Calculated properties

Formula, Space group, System, Functional, Remark, Result
missing oxygen atom near the interface of o-HfO₂(100) on a-SiO₂, -, "5.8 Å into the orthorhombic HfO2 from interface 1, total charge 0, reaction: among the atoms of the O vacancy + H2, a step that breaks Hf-H and forms Hf-H and Hf-H", hybrid DFT (HSE06), one path at one site in one model; not checked against measurements, "FS energy referenced to the separated reactants, neutral site and gas-phase H₂ -1.21 eV"
aqueous [Nb(O2)3(H2O)2]⁻, -, "roughly dodecahedral, singlet, ligand bound by 6 O; ligand, in any protonation state: peroxide", ωB97M-V/SMD//B3LYP-D4 with 12 explicit outer waters, -, total IAO charge on the outer water molecules -0.15 e
NF₃ on the bare GaN(101̄0) surface, -, "coverage 1.01 per nm², intact", rev-vdW-DF2//r²SCAN+rVV10, "not checked against measurements; at best metastable, as a reacted form is lower in r2SCAN+rVV10", adsorbate binding energy E_b (more negative = stronger binding) -0.26 eV
α-quartz SiO₂(0001) with a geminal silanol density of 9.7 × 10^14 OH/cm², -, "etch step (*O)SiF3 + HF(g) + HF(g) → *OH + HF(g) + SiF4(g) (HF breaking the last Si-O back bond, with a second HF as the proton's relay; once the site has reacted with 1 HF), 1.44 nm² cell", r²SCAN+rVV10, other bonds change too; the saddle covers only a later part of the step, "ZPE correction to the activation energy from the adsorbed state -0.05 eV; zero-point correction to the apparent activation barrier, measured from the separated reactants 0.12 eV"
single Na atom adsorbed on the H-passivated Si(100)-2×1 surface with one H per dimer atom, -, -, transition-state theory on HSE06//r²SCAN+rVV10 with r²SCAN+rVV10's prefactor, the same calculation in r2SCAN+rVV10 missed its lab check on barriers; may depend on the cell and k-mesh, jump rate per path in the next-easiest direction after the easiest at 25 °C 3.5e+06 s⁻¹; jump rate per path in the next-easiest direction after the easiest at 100 °C 3.8e+07 s⁻¹; jump rate per path in the next-easiest direction after the easiest at 250 °C 5.8e+08 s⁻¹; jump rate per path in the next-easiest direction after the easiest at 400 °C 2.6e+09 s⁻¹
baddeleyite-type hafnium dioxide, -, "complex formed by a substitutional carbon impurity at the oxygen site and a substitutional zirconium impurity at the hafnium site (C_O–Zr_Hf), charge -1, spin 1/2, on the O site with 4 Hf at a mean 2.20 Å, about C1 symmetry, nucleus: O with 3 Hf at 2.12 to 2.28 Å and 1 Zr at 2.29 Å, 2.69 Å from the atom with the most spin", PBEsol on HSE06 geometries, this charge is never the stable one, isotropic part of the ¹⁷O hyperfine tensor -14.7 MHz; ¹⁷O dipolar hyperfine coupling T (A∥ = a_iso + 2T) -5.86 MHz; e²qQ/h for ¹⁷O -0.84 MHz; spin density integrated over the atom's Voronoi cell 0.040 electrons
gas-phase dissociation Ni(OH)(hfac)⁺ → Ni(hfac)⁺ + OH, -, hfac: hexafluoroacetylacetonato, ωB97M-V//ωB97X-D3(BJ), not checked against measurements; a ground state's spin is unsure; spin-contaminated, dissociation energy (T = 0 K) 1.98 eV
amorphous In-Ga-Zn oxide (In:Ga:Zn = 2:1:2), -, "Zn atom (bonded to 5 O; to 4 O without the defect; 3.91 Å from the defect) at interstitial H (charge -1; as H on metal; nearest metals Ga at 1.7 Å, In at 1.8 Å, Zn at 3.0 Å, In at 3.0 Å and Zn at 3.1 Å)", HSE06 on r²SCAN geometries, such values missed their lab check; a learned potential made the glass; usually not the lowest form at this charge; includes a lasting rearrangement of the glass, electric quadrupole interaction constant C_Q(⁶⁷Zn) -28.2 MHz
θ-aluminium oxide, C2/m, "complex formed by a substitutional gallium impurity at the aluminum site and a substitutional nitrogen impurity at the oxygen site (Ga_Al–N_O), charge 0, spin 1/2, on the Al site with 4 O at a mean 1.77 Å and the O site with 3 Al at a mean 1.79 Å, about C1 symmetry, nucleus: O with 3 Al at 1.76 to 1.88 Å, 2.9 Å from the atom with the most spin", DD-PBE0 on HSE06 geometries, -, isotropic part of the ¹⁷O hyperfine tensor -4.60 MHz; ¹⁷O dipolar hyperfine coupling T (A∥ = a_iso + 2T) -3.61 MHz; e²qQ/h for ¹⁷O 3.71 MHz; spin density integrated over the atom's Voronoi cell 0.020 electrons
reaction Ti(C6H6)2(g) + 4 SiH2I2(g) → TiSi2(s) + 2 C6H6(g) + 2 SiHI3(g) + 2 H2(g) + 2 HI(g), -, -, CCSD(T) with measured sublimation enthalpies and rev-vdW-DF2's formation energy of the solid, -, "change in enthalpy on reaction, ΔH, at 298 K -0.77 eV"
clean RuO₂(110), -, "ordered monolayer of the carboxylic acid C13H26O2 (R-COOH → RCOO* + H*, R = dodecyl, H* on a surface anion), 3.4 molecules per nm², 2 per cell", optB88-vdW on rev-vdW-DF2 geometries, "this kind of calculation missed its lab check; r2SCAN+rVV10's magnetism here may be an artefact; such changes were mostly too negative; noisy by about 0.05 eV; without spin, though the layer may be magnetic", work function shift ΔΦ on coating -0.84 eV
non-crystalline In-Ga oxide of metal composition In:Ga = 1:5, -, "O atom (bonded to 1 In and 2 Ga; 1.70 Å from the defect) at interstitial H (charge +1; as a hydroxyl; nearest metals Ga at 2.4 Å, In at 2.6 Å, Ga at 2.7 Å, Ga at 2.9 Å and Ga at 3.0 Å)", HSE06 on r²SCAN geometries, such values missed their lab check; a learned potential made the glass, C_Q (e²qQ/h) of ¹⁷O -3.73 MHz
chlorine-covered rutile TiO₂(110) with 2.6 on-top and 2.6 bridge-site Cl atoms per nm², -, "etch step *TiCl2 + HCl(g) → *TiCl2-Cl + H (on 1 O), where Cl is shared with Ti (HCl splitting its H-Cl bond), at a site where one Ti atom starts bonded to O at 1.83, O at 1.84, O at 1.96, O at 2.01, Cl at 2.47, Cl at 2.50 Å, 1.15 nm² cell", ωB97M-V//r²SCAN+rVV10, not checked against measurements; includes the strain of a crowded layer; sensitive to the slab's thickness, binding energy of the reactant on the surface before reaction (negative if bound) -0.57 eV
a bilayer of PtSSe (Se-Pt-S from the bottom) on H-MoTe2 in AbA CaB stacking, -, "sites lettered from the bottom, anions in capitals, strained to a common lattice", rev-vdW-DF2 with spin-orbit coupling, not checked against measurements, valence band maximum at the K point with respect to the top-surface vacuum level -5.825 eV; share of the VBM partial charge density in layer 1 from the bottom 98 %; share of the VBM partial charge density in layer 2 from the bottom 2 %; vacuum-aligned CBM at fractional position 0.73 along Γ→K (top-side vacuum reference) -5.140 eV; proportion of the conduction-band-edge state localised in layer 1 from the bottom 10 %; proportion of the conduction-band-edge state localised in layer 2 from the bottom 90 %
polar orthorhombic (Pca21) HfO2 with Gd on 6.25% of the cation sites and compensating vacancies on 1.56% of the O sites, -, "clamped to the polar phase's (111) plane at +2% biaxial strain, in its own lowest orientation, one quasi-random Hf30Gd2O63 cell", DFT-LDA, not checked against measurements, shortest axis of the pseudocubic unit cell 5.039 Å; intermediate pseudocubic lattice parameter 5.063 Å; longest edge of the pseudocubic cell 5.237 Å
NiCl₂ adsorbed on the mixed aluminum/nickel-terminated (110) face of NiAl already covered with 7.5 chlorine atoms per square nanometer, -, 0.94 nm² cell, rev-vdW-DF2, this method missed its lab check on clean surfaces; an adsorbed state may be short-lived, "adsorption energy ΔE_ads (exothermic negative) -2.27 eV; change in adsorbate binding energy from the clean surface (positive = weakened, negative = strengthened) 0.83 eV"
hydroxyl-terminated hexagonal La₂O₃(0001) with a surface OH density of 10.0 nm⁻², -, "reaction OH* + AcOH → OAc* + H2O (surface group's replacement), 1.20 nm² cell", r²SCAN+rVV10, the product isn't quite the equation's, "zero-point correction to ΔE_rxn, from the separated reactants to the separated products -0.06 eV"
zinc-blende gallium monophosphide, F4̄3m, "complex formed by a phosphorus vacancy defect and an interstitial hydrogen atom (Vac_P–Hᵢ), charge -1, spin 1/2, about Cs symmetry, nucleus: Ga with 4 P at 2.36 to 2.37 Å, 3.96 Å from the atom with the most spin, mean of 2 alike", hybrid DFT (HSE06), the isotropic part lacks core polarization, smallest-magnitude principal value of the ⁶⁹Ga hyperfine tensor 92.2 MHz; intermediate-magnitude principal value of the ⁶⁹Ga hyperfine tensor 93.8 MHz; ⁶⁹Ga principal hyperfine coupling constant (largest in magnitude) 108 MHz
amorphous In-Ga-Zn oxide (In:Ga:Zn = 1:4:1), -, "O atom (bonded to 3 Ga; 2.72 Å from the defect) at interstitial H (charge -1; as H on metal; nearest metals Ga at 1.6 Å, Ga at 1.8 Å, Zn at 2.8 Å, Ga at 3.1 Å and In at 3.2 Å)", DFT (r2SCAN), "not checked against measurements; a learned potential made the glass; usually not the lowest form at this charge; without the cell's charged background, about 0.2 eV higher per unit of positive charge; with the core hole its sign may differ", "ΔE_B(O 1s, initial state) with respect to the pristine-film O average -0.29 eV; ΔE_B(O 1s, initial state) with respect to the same site in the defect-free cell 0.11 eV"
hexagonal vanadium aluminium carbide, P6₃/mmc, "gold diffusion via vacancies, on Al's site, paired with a vacancy of Al", DFT (r2SCAN), -, Au magnetic moment in the lowest-energy configuration 0 μ_B; relaxation volume in the lowest-energy state 2.7 Å³; shortest Au-V distance in the lowest-energy state 2.75 Å; shortest Au-Al distance in the lowest-energy state 2.76 Å
O₂_ads → 2 O_ads on Ru(0001) (PF₃ precoverage = 2.9 nm⁻²), -, 1.02 nm² cell, rev-vdW-DF2, the saddle is mainly another motion than the bond's breaking, "length of the breaking O-O bond at the TS 1.43 Å; ν‡ (magnitude of the imaginary frequency, fixed slab) 50 cm⁻¹; net Bader charge of the adsorbate at the transition state -0.79 e; ΔE_ZPE‡ for the forward reaction 0.01 eV"
Co-for-Al substitution at the Al₃Sc(111)‖bilayer-graphene coincidence interface, -, "one solute atom per 0.87 nm², matched at 3:16 surface cells, rotated by 30°, graphene strained by 1.8% and 1.8%", RPBE+D4, "not checked against measurements; an idealized interface, with no sites tried inside the graphene", "minimum segregation energy over all sites, relative to a substitutional site in bulk Al₃Sc (negative if bound) 0.48 eV"
"thermal ALD of Mo on Mo(321) from Mo(CO)6, then O3, then H2", -, "doses: 10 Pa for 2 s then 100 Pa for 10 s then 100 Pa for 10 s, with 5 s purges", a mean-field microkinetic model on rev-vdW-DF2 (worse than guessing on published processes), "this model missed its lab check; every site acts as a step edge in the model; the model has no sink for the precursor's carbon, so any that stays limits growth; saturation is unsure, as dense layers rebuild the surface; by-products leave only because the model's crowding weakens their binding; unlimited, CVD-like growth from an endless supply of gas, with solid C favoured", "net GPC (Mo, 400 °C) 14000 atoms/nm²"
first intermediate in the aqueous oxidation of the Si-Si bond of SiF3-SiF3 (a cluster model of silicon) by H2O2, -, "3 further explicit waters, etchant at 1 mol/L, multistep oxidation; at this point: adduct", ωB97M-V/SMD//B3LYP-D4, -, Si–Si(leaving group) Wiberg bond index 0.82; net atomic charge of the silicon centre from intrinsic atomic orbitals 1.59 e; IAO charge on the leaving Si 1.57 e; Wiberg bond index (WBI) for the new Si-O bond 0.31
bare 4H-SiC(11-20), -, "surface Si atom (bonded to 3 C, and to Cl of the adsorbate; 0.2 Å below the adsorbate-free surface's top heavy atom; one of 2 alike) beside reacted BCl3 (split into BCl2 (on C and Si) and Cl (on Si)), coverage 0.93 per nm²", PBEsol ΔSCF on r²SCAN+rVV10 geometries, "its lab check passed, but had no case like this; other products may be lower", "E_B(Si 2p3/2) (adsorbate-free surface E_vac = 0, calibrated to one experimental line) 105.83 eV; binding energy offset of the silicon 2p3/2 photoemission peak from the substrate's own peak 0.26 eV"
amorphous In-Ga-Zn-O (In:Ga:Zn = 2:1:3), -, "O atom (bonded to 3 In and 1 Zn; 2.61 Å from the defect) at an O vacancy holding one H (charge +1; as H on metal; the missing O was bonded to 3 In and 1 Zn; nearest metals In at 2.0 Å, In at 2.1 Å, Zn at 2.5 Å, In at 2.6 Å and Zn at 3.2 Å)", DFT (r2SCAN), such values missed their lab check; a learned potential made the glass, C_Q (e²qQ/h) of ¹⁷O -3.11 MHz; η (EFG) 0.07
"β-Si₃N₄(0001), surface coverage 6.0 NH₂ nm⁻² and 6.0 NH nm⁻²", -, "reaction Co(CO)3(NO) → Co(CO)2(NO)* + CO (neutral ligand's displacement), 1.50 nm² cell", transition-state theory on rev-vdW-DF2//r²SCAN+rVV10, not checked against measurements; a higher saddle may lie on the way, "log10[k(300 °C)/s⁻¹], starting from the adsorbed state 3.6; log10[k(400 °C)/s⁻¹], starting from the adsorbed state 4.9"
gaseous ZnCl(NEt2), -, name: chloro(diethylamido)zinc, binary-encounter-Bethe (BEB) theory on G0W0 levels//ωB97X-D3(BJ), not checked against measurements, electron kinetic energy at the ionisation cross-section peak (E_peak) 77 eV
monoclinic zirconium oxide, P2₁/c, "substitutional ruthenium impurity at the zirconium site (Ru_Zr), charge -1, spin 1/2, about C1 symmetry, nucleus: Zr with 7 O at 2.05 to 2.27 Å, 3.17 Å from the atom with the most spin", PBEsol on HSE06 geometries, hardly checked against measurements for such a metal; the isotropic part is numerically unsure by about 3 MHz; the isotropic part lacks core polarization, ⁹¹Zr isotropic hyperfine coupling constant -15.7 MHz
amorphous InGaZnO₄ (a-InGaZnO₄), -, "In atom (bonded to 6 O and 1 H; to 6 O without the defect; 2.25 Å from the defect) at an O vacancy with one H 2.3 Å away (charge +1; as H on metal; the missing O was bonded to 1 In, 1 Ga and 2 Zn; the metals nearest to the vacant site are Ga at 2.0 Å, Zn at 2.2 Å, Zn at 2.4 Å, In at 3.0 Å and Ga at 3.1 Å)", DFT (r2SCAN), "not checked against measurements; a learned potential made the glass; without the cell's charged background, about 0.2 eV higher per unit of positive charge; with the core hole its sign may differ", "ΔE_B(In 1s, initial state) with respect to the pristine-film In average 0.23 eV; ΔE_B(In 1s, initial state) with respect to the same site in the defect-free cell 0.20 eV"
tetragonal niobium trialuminide, I4/mmm, "Sn in solid solution, rich limits set by the pure elements or spontaneous vacancies, ignoring other compounds", optB86b-vdW on r²SCAN geometries, the same calculation in r2SCAN missed its lab check, "equilibrium activation energy for diffusion by the Al vacancy mechanism, relative to its most stable site (Nb-rich limit) 2.13 eV; equilibrium activation energy Q for diffusion via Al vacancies in the Al-rich limit, measured from its lowest-energy site 2.69 eV"
protolytic elimination of HCl from SiCl(CH₃)₃ + PH₃ to form CH₃Si(CH₃)₂PH₂ in the gas phase, -, -, transition-state theory with Eckart tunneling on CCSD(T)//ωB97X-D3(BJ), the same calculation in ωB97M-V missed its lab check on rates, log10 of the bimolecular rate constant in cm³/(molecule·s) at 100 °C (high-pressure limit) -36.1; log10 of the bimolecular rate constant in cm³/(molecule·s) at 200 °C (high-pressure limit) -31.2; log10 of the bimolecular rate constant in cm³/(molecule·s) at 300 °C (high-pressure limit) -28.0; log10 of the bimolecular rate constant in cm³/(molecule·s) at 400 °C (high-pressure limit) -25.7